Simulation summary

Formula, Case, Method, Remark, Result
OH-terminated amorphous HfO2 (6.7 OH nm⁻²), "reaction OH* + Hacac → acac* + H2O (Hacac = acetylacetone (enol)), cell footprint 1.19 nm²", HSE06-D3(BJ)//r²SCAN+rVV10, not checked against measurements; one patch of a glass that a learned potential made, "final-state energy with products adsorbed, relative to reactants at infinite separation -1.24 eV; reaction energy including product desorption, relative to the separated reactants -0.63 eV; E_des of the gaseous product 0.61 eV"
amorphous SiO2 with a surface OH concentration of 4.1 per nm², "reaction O-H* + O-Hf(NEtMe)3* → (O)2Hf(NEtMe)2* + HNEtMe (later ligand exchange; following O-H* + Hf(NEtMe)4 → O-Hf(NEtMe)3* + HNEtMe; the grafted Hf is bonded to one O of the surface), cell cross-section 1.45 nm² parallel to the surface", rev-vdW-DF2//r²SCAN+rVV10, not checked against measurements; may be largely strain; one patch of a glass that a learned potential made, "reaction energy ΔE_r to the isolated products -0.12 eV; reaction energy to the adsorbed products, before desorption -0.65 eV; desorption energy of the gas-phase product 0.53 eV"
the reaction SiH3N(CH3)2* → N(CH3)2* + SiH3* on W(110), -, optB88-vdW//rev-vdW-DF2, not checked against measurements, "energy change of the surface reaction, each species adsorbed on its own -0.14 eV"
reaction between adsorbed CH and one oxygen adatom giving adsorbed OH and a carbon adatom on the (111) face of nickel, -, RPBE//rev-vdW-DF2, not checked against measurements, "energy change of the surface reaction, each species adsorbed on its own 0.76 eV"
the reaction Al(CH3O)I2* → Al(CH3O)I* + I* on Al-terminated Al3Ta(110), -, optB88-vdW//rev-vdW-DF2, this method puts whole depositions too far uphill, "energy change of the surface reaction, each species adsorbed on its own 0.47 eV"
hydroxylated (0001) surface of α-Al2O3 with a bridging OH density of 15.3 nm⁻², "reaction O-H* + ZrCl4 → O-ZrCl3* + HCl (first ligand exchange), cell cross-section 1.37 nm² parallel to the surface", ωB97M-V//r²SCAN+rVV10, not checked against measurements; other bonds change too, "E_rxn (separated products vs. separated reactants) -1.86 eV; product-complex energy relative to the separated reactants (products adsorbed, not yet desorbed) -2.40 eV; desorption energy of the gas-phase product 0.54 eV"
Si(111) terminated with one H per outermost Si atom, "etch step (*Si)SiCl3 → *SiCl + SiCl2(g) (SiCl2 leaving; once the site has reacted with 2 HCl), simulation cell with a 1.15 nm² cross-section parallel to the surface", rev-vdW-DF2//r²SCAN+rVV10, not checked against measurements, "reaction energy to the adsorbed products, before desorption 1.16 eV"
non-crystalline Si3N4 with 4.3 surface NH2 and 4.3 surface NH per square nanometer, "reaction Ru(tmm)(CO)3 → Ru(tmm)(CO)2* + CO (Ru(tmm)(CO)3 = tricarbonyl(trimethylenemethane)ruthenium) at a full inhibitor layer of acetic acid (bound by AcOH + NH2* → C2H3O2* + NH3; 4.3 per nm²), cell footprint 1.16 nm²", optB88-vdW//r²SCAN+rVV10, not checked against measurements; its edge-sharing tetrahedra may be unusually reactive; one patch of a glass that a learned potential made; the slab has a lower form, "reaction energy including product desorption, relative to the separated reactants 1.24 eV"
CCHCH2CHCCH2CH2CHO* + O* → CCHCH2CCCH2CH2CHO* + OH* step on the (0001) surface of Ru, -, r²SCAN+rVV10//rev-vdW-DF2, not checked against measurements, "energy change of the surface reaction, each species adsorbed on its own 0.02 eV"
*CHCCHCCH → *CHCCHCC + *H on the Al/Co-terminated CoAl(110) facet, -, RPBE//rev-vdW-DF2, not checked against measurements, "energy change of the surface reaction, each species adsorbed on its own -0.02 eV"
the reaction OC(O)CC(O)CF2O* → OC(O)CC(O)CFO* + F* on Cu(111), -, RPBE//rev-vdW-DF2, not checked against measurements, "energy change of the surface reaction, each species adsorbed on its own -1.02 eV"
elementary step BHOC(CH3)(CHC(CH3)(O))(ads) → acac(ads) + BH(ads) on the Ir(211) surface, acac: acetylacetonate, RPBE//rev-vdW-DF2, not checked against measurements, "energy change of the surface reaction, each species adsorbed on its own -0.52 eV"
reaction Ni(Me-amd)2* → Ni(Me-amd)* + Me-amd* on Ni/Si-terminated NiSi(111), "Me-amd: N,N'-dimethylacetamidinate", r²SCAN+rVV10//rev-vdW-DF2, this method puts whole depositions too far uphill, "energy change of the surface reaction, each species adsorbed on its own -1.33 eV"
Al(C2H5)Cl(ads) → AlCl(ads) + C2H5(ads) on RuAl(100) with Al termination, -, rev-vdW-DF2, this method puts whole depositions too far uphill, "energy change of the surface reaction, each species adsorbed on its own 0.27 eV"
CHCCHCHCC* + O* → CCCHCHCC* + OH* step on the (111) surface of Mo, -, RPBE//rev-vdW-DF2, not checked against measurements, "energy change of the surface reaction, each species adsorbed on its own 0.15 eV"
Sc(cyclo[C(CH2)CHCHCHCH])* → Sc* + cyclo[C(CH2)CHCHCHCH]* on Al/Sc-terminated Al3Sc(111), -, optB88-vdW//rev-vdW-DF2, this method puts whole depositions too far uphill, "energy change of the surface reaction, each species adsorbed on its own 1.19 eV"
surface reaction Rh(CH2CHCH2)2(CH2CHCH)_ads → Rh(CH2CHCH2)2_ads + CH2CHCH_ads over Rh(111), -, RPBE//rev-vdW-DF2, this method puts whole depositions too far uphill, "energy change of the surface reaction, each species adsorbed on its own -0.31 eV"
hydrogen-covered silicon (001)-2×1 surface containing nonrebonded SB steps, "reaction H* + H* → H2(g) (recombinative desorption) at two neighbouring atoms of a step's edge (Ge-H and Ge-H), cell cross-section 4.73 nm² parallel to the surface", rev-vdW-DF2//r²SCAN+rVV10, "not checked against measurements; a state with two lone dangling bonds may have a lower, spin-polarized form", "reaction energy to the adsorbed products, before desorption 1.53 eV"
CHCN(ads) → CH(ads) + CN(ads) on NiSi2(111) with Si termination, -, RPBE//rev-vdW-DF2, not checked against measurements, "energy change of the surface reaction, each species adsorbed on its own 0.68 eV"
clean (100) surface of TiN, "reaction C4H12NSi* + H2 → C4H13NSi + H* at a full inhibitor layer of bis(dimethylamino)dimethylsilane (bound by SiMe2(NMe2)2 → SiC4H12N* + C2H6N*; 1.1 per nm²), cell footprint 1.78 nm²", r²SCAN+rVV10, this method missed its lab check on layers' densities and losses; other bonds change too, "reaction energy including product desorption, relative to the separated reactants 2.09 eV"
SiIN(CH3)2(ads) → N(CH3)2(ads) + SiI(ads) on Mo3Si(110) with Si termination, -, r²SCAN+rVV10//rev-vdW-DF2, not checked against measurements, "energy change of the surface reaction, each species adsorbed on its own 0.29 eV"
reaction HiPr-amd* → iPr-amd* + H* on Ni-terminated δ-Ni2Si(100) (axes b < a < c), "HiPr-amd: N,N'-diisopropylacetamidine, iPr-amd: N,N'-diisopropylacetamidinate", r²SCAN+rVV10//rev-vdW-DF2, not checked against measurements, "energy change of the surface reaction, each species adsorbed on its own 0.03 eV"
reaction SiCH3* + H* → CH4* + Si* on Co(0001), -, RPBE//rev-vdW-DF2, not checked against measurements, "energy change of the surface reaction, each species adsorbed on its own 0.66 eV"
otherwise H-covered 4H-SiC(11-20), "reaction C2H2(g) → C2H2* (addition to dangling bonds; one C atom bonds to each site) at two top atoms that surface each other across a trough (bare Si and bare C), 1.07 nm² cell", rev-vdW-DF2//r²SCAN+rVV10, not checked against measurements, reaction energy relative to the separated reactants -4.60 eV
CHNH(ads) → CH(ads) + NH(ads) on CoSi2(111) with Si termination, -, optB88-vdW//rev-vdW-DF2, not checked against measurements, "energy change of the surface reaction, each species adsorbed on its own 0.91 eV"
surface reaction TaNBr4(ads) + H(ads) → TaNBr3(ads) + HBr(ads) on N-terminated ε-TaN(10-11), -, optB88-vdW//rev-vdW-DF2, this method puts whole depositions too far uphill, "energy change of the surface reaction, each species adsorbed on its own 1.42 eV"
"hydroxylated rutile SnO2(110) (4.7 terminal OH nm⁻², 4.7 bridging OH nm⁻²)", "reaction O-Sn(NMe2)3* + H2O → O-Sn(NMe2)2(OH)* + HNMe2 (co-reactant's ligand exchange; following O-H* + Sn(NMe2)4 → O-Sn(NMe2)3* + HNMe2; the grafted Sn is bonded to one O and one OH of the surface), cell cross-section 1.29 nm² parallel to the surface", r²SCAN+rVV10, not checked against measurements; other bonds change too; sensitive to the slab's thickness, E_rxn (separated products vs. separated reactants) -0.90 eV
Si4O5N2 in the amorphous state, "reaction Si-N + NH3 → Si-NH2 + H-N of one molecule with one Si-N bond, typical-bond average, N = 3", r²SCAN+rVV10, this method missed its lab check on reaction energies; a learned potential made the glass; at some sites the attacked bond doesn't fully break, "net reaction energy E_rxn (reference: molecule in vacuum and empty glass matrix, negative values favorable) 1.76 eV"